DFT results

## SiI2N(CH3)2* → N(CH3)2* + SiI2* on the Si-terminated ZrSi2(021) surface (c < a < b)
optB88-vdW//rev-vdW-DF2 results
remark: not checked against measurements
reaction energy (each species adsorbed separately): -0.54 eV

## In-Zn-O in the amorphous phase (In:Zn at. ratio 2:1), O atom (bonded to 4 In; 3.10 Å from the defect) at an O vacancy (charge +2; the missing O was bonded to 2 In and 2 Zn; nearest metals Zn at 2.0 Å, In at 2.2 Å, Zn at 2.3 Å, In at 2.4 Å and In at 3.6 Å)
HSE06 on r²SCAN geometries results
remark: such values missed their lab check; a learned potential made the glass; includes a lasting rearrangement of the glass
quadrupole coupling C_Q of ¹⁷O: 4.17 MHz

## bare (111) surface of cubic bixbyite In2O3, Cl atom (bonded to 2 In of the surface) of reacted BCl3 (split into BCl2 (on O) and Cl (on In)), adsorbate coverage of 0.56 per nm²
r²SCAN on r²SCAN+rVV10 geometries results
remark: other products may be lower
Bader charge of Cl (ground state): -0.67 e
Bader charge of Cl (with the core hole, counting its charge): 0.02 e
adsorbate's gain of Bader electrons with the core hole (which overstates the charge transfer): 0.28

## beta-Si3N4 in P63/m, Al on Si's site next to Si on N's site, on the N site with 3 Si neighbours at a mean 1.73 Å, net spin 1 μB at charge +1 and 0 μB at charge 0
HSE results
remark: one charge is never the lowest (negative U); the pair isn't bound at some charges; such values missed their lab check
emission width at 0 K (electron capture at charge +1): 0.60 eV
emission width at 0 K (hole capture at charge 0): 0.53 eV

## (111) surface of TiN with every site of the next N layer taken by NH, band of the N-H stretch of hydrogen-bonded NH bonded to three Ti (2 modes per cell) at the reacting site after the step N-H* + MoO2Cl2 → N-MoO2Cl* + HCl, simulation cell of 0.9 nm²
rev-vdW-DF2 results
remark: not checked against measurements; an idealized termination; the product may have lower forms
infrared intensity (per cell, field normal to the surface): 8.6 km/mol

## ruthenium monosilicide (RuSi) in #221, Al substituting for Ru, rich limits from the elemental reference phases or the onset of spontaneous vacancy formation, neglecting secondary compound phases
PBEsol on r²SCAN geometries results
remark: not checked against measurements; may not be converged with the cell's size
solution energy (Ru-rich, Al from bulk Al): 2.45 eV
solution energy (Si-rich, Al from bulk Al): 1.53 eV

## Al2O3/cation-terminated In0.5Ga0.5As(001), Ga atom (bonded to 2 O at 1.85 to 1.88 Å and 2 As at 2.43 to 2.44 Å; 1.9 Å from the defect's centre; 1.0 Å into the In0.5Ga0.5As from the interface) at an O vacancy (charge 0; at the interface) in a stack
PBEsol ΔSCF on HSE06 geometries results
remark: atoms' shifts narrowly missed their lab check; one small model of the interface; the alloy is an ordered stand-in; includes a wider rearrangement of the stack; its carriers may lie in a trap of the stack's own; atoms move off their sites
core-level Ga 2p binding-energy shift (relative to the mean line inside the In0.5Ga0.5As without the defect): -0.56 eV
initial-state part of the Ga 2p shift (relative to the mean line inside the In0.5Ga0.5As without the defect): -1.11 eV
final-state (screening) part of the Ga 2p shift (relative to the mean line inside the In0.5Ga0.5As without the defect): 0.55 eV

## P impurity at the coincidence-matched Ir(111)/bilayer-graphene heterointerface, 1 solute per 0.83 nm², 13:16 surface-cell coincidence, twist 13.9°, graphene strain -0.5% and -0.5%
RPBE+D4 results
remark: the same calculation in r2SCAN missed its lab check; an idealized interface, with no sites tried inside the graphene; its dispersion energy is unsure; its electronic state is unsure
Rice-Wang change in the work of separation per solute atom (negative if embrittling) (solute on the Ir fracture surface): -1.22 eV

## O adatom on Mo(321) at an ethylbenzene precoverage of 1.2×10¹⁴ cm⁻², 1.67 nm² cell, PhEt: ethylbenzene
RPBE//rev-vdW-DF2 results
remark: the same calculation in rev-vdW-DF2 missed its lab check on clean surfaces; the clean surface's cell may differ in width
change in adsorption energy from the clean surface (positive if weaker): -0.21 eV

## Al6Re in #63, exactly stoichiometric
PBEsol + transition-state theory with r²SCAN vibrations results
remark: the same calculation in r2SCAN missed its lab check on diffusion in compounds; a lower path may exist
Arrhenius activation energy at 300 °C of the net-transport (not tracer) diffusivity of whole formula units (along a): 3.80 eV
log10 of the net-transport (not tracer) diffusivity of whole formula units in cm²/s at 100 °C (along a): -49.3
log10 of the net-transport (not tracer) diffusivity of whole formula units in cm²/s at 300 °C (along a): -31.4
log10 of the net-transport (not tracer) diffusivity of whole formula units in cm²/s at 400 °C (along a): -26.4

## BeSe in F-43m, in tension along [100], other stresses relaxed
RPBE results
true tensile stress (at 1% tensile strain): 0.98 GPa
true tensile stress (at 2.5% tensile strain): 2.49 GPa
true tensile stress (at 5% tensile strain): 5.05 GPa
true tensile stress (at 7.5% tensile strain): 7.64 GPa
true tensile stress (at 10% tensile strain): 10.2 GPa
true tensile stress (at 12.5% tensile strain): 12.7 GPa

## the aqueous equilibrium [Ru(C3H2O4)(H2O)4] + C3H2O4²⁻ ⇌ [Ru(C3H2O4)2(H2O)2]²⁻ + 2 H2O, ligand, in any protonation state: malonate
PBE0-D3(BJ)/SMD//B3LYP-D4 with 12 explicit outer waters results
remark: the same calculation in ωB97M-V/SMD missed its lab check; the method's mean absolute error on like measurements is 3.3 log units
log10 of the binding constant at 25 °C: 3.8

## gas-phase dissociation Co(vtms)(CO)(NO) → Co(vtms)(CO) + NO, vtms: vinyltrimethylsilane
r²SCAN-D4//ωB97X-D3(BJ) results
remark: not checked against measurements
bond dissociation energy at 0 K: 2.47 eV

## reaction of RuCl4 with N2H4 to form Ru(NH2NH)Cl3 and HCl in the gas phase
ωB97X-D3(BJ) results
H-N distance (reacting bond in the second reactant): 1.02 Å
H-N Mayer bond order (reacting bond in the second reactant): 0.99

## amorphous 4:1:1 indium-gallium-zinc oxide, O atom (bonded to 1 In and 2 Ga; to 2 In and 2 Ga without the defect; 3.87 Å from the defect) at an O vacancy (charge +2; the missing O was bonded to 2 In and 1 Ga; nearest metals Ga at 2.2 Å, In at 2.3 Å, In at 2.4 Å, Zn at 3.0 Å and In at 3.0 Å)
r²SCAN results
remark: not checked against measurements; a learned potential made the glass; includes a lasting rearrangement of the glass; without the cell's charged background, about 0.2 eV higher per unit of positive charge; with the core hole its sign may differ
initial-state O 1s binding-energy shift (relative to its element's mean in the defect-free film): 0.40 eV
initial-state O 1s binding-energy shift (relative to the same atom without the defect): 0.56 eV

## Nb2N in P-31m, F trapped at a vacancy of N, the lowest of the inequivalent N sites, F next to 6 Nb, including the vacancy's formation, F taken from HF with release of H2, removed N referred to the pure element
r²SCAN+rVV10 on rescaled r²SCAN geometries results
remark: not checked against measurements
solution energy (without zero-point energy): 4.75 eV
solution energy (with zero-point energy from r2SCAN): 4.68 eV